Calculated properties

HSE gives CdAsP (I212121, No. 24) a net magnetic moment μ of 0.0 μ_B/atom.
r²SCAN predicts that Cu5Sn (F-43m, No. 216) has a net magnetic moment μ of 0.0 μ_B/atom.
r²SCAN gives Fe2CoCuBe4 (P4/mmm) a net magnetic moment μ of 0.0 μ_B/atom.
r2SCAN+rVV10 gives PrPd2In (Fm-3m, No. 225) (remark: 4f moments left out) a net magnetic moment μ of 0.0 μ_B/atom.
r²SCAN gives calcium orthogermanate (Ca2GeO4) (Pnma, No. 62) a net magnetic moment μ of 0.0 μ_B/atom.
r2SCAN+U predicts that Cu3HfO4 (C2/m) has a net magnetic moment μ of 0.0 μ_B/atom.
r²SCAN predicts that TiV2CN2 (P63/mmc) has a net magnetic moment μ of 0.0 μ_B/atom.
r2SCAN+rVV10 gives Cs4Zn2SnGeTe8 (Cc, No. 9) a net magnetic moment μ of 0.0 μ_B/atom.
r²SCAN predicts that ruthenium (Ru) has a net magnetic moment μ of 0.0 μ_B/atom.
r²SCAN predicts that ThMgAsN (P3m1, No. 156) has a net magnetic moment μ of 0.0 μ_B/atom.
r2SCAN+U gives CuCo2AuO4 (P-6m2, No. 187) a net magnetic moment μ of 0.0 μ_B/atom.
r2SCAN+rVV10 gives YInTe4 (I4/mcm) a net magnetic moment μ of 0.0 μ_B/atom.
r²SCAN gives RuBe2Si (Fm-3m, No. 225) a net magnetic moment μ of 0.0 μ_B/atom.
r²SCAN predicts that SrMg2N2 (P-3m1, No. 164) has a net magnetic moment μ of 0.0 μ_B/atom.
r²SCAN predicts that ordered ScGa0.4Al2.6 (P4/m, No. 83) has a net magnetic moment μ of 0.0 μ_B/atom.
r²SCAN predicts that CoAlB4 (Cmmm) (remark: the magnetic order is undecided) has a net magnetic moment μ of 0.0 μ_B/atom.
r2SCAN+rVV10 predicts that MgRhBi (F-43m, No. 216) has a net magnetic moment μ of 0.0 μ_B/atom.
r2SCAN+rVV10 gives AlSiP (Pmn21) a net magnetic moment μ of 0.0 μ_B/atom.
r²SCAN gives AgCuB2Se4 (P2221, No. 17) a net magnetic moment μ of 0.0 μ_B/atom.
r²SCAN predicts that FeN4 (P-1) has a net magnetic moment μ of 0.0 μ_B/atom.
HSE gives Pt2TiO6 (P2/m, No. 10) a net magnetic moment μ of 0.0 μ_B/atom.
r2SCAN+rVV10 gives Li2MgSe2 (P-3m1, No. 164) a net magnetic moment μ of 0.0 μ_B/atom.
r²SCAN gives KHgC4 (P6/mmm) a net magnetic moment μ of 0.0 μ_B/atom.
r²SCAN gives Al3Te5 (P21) a net magnetic moment μ of 0.0 μ_B/atom.